Simulation summary

the SnCl4/β-Si3N4(0001) adsorption system with site densities of 6.0 per nm² for NH2 and 6.0 per nm² for NH (non-dissociative adsorption, θ = 0.67 nm⁻²) was studied in r2SCAN+rVV10, where its shortest bond from adsorbate Sn to surface N equals 2.15 Å, its d_min(H···Cl) for N-H···Cl hydrogen bonds donated by the surface equals 2.49 Å and its largest change in tin-chlorine bond length on adsorption equals 0.129 Å.